With optPBE-vdW, we obtain for Br$_6$F$_3$Lu$_2$Y in #12 an atomic volume of 29 Å³/atom.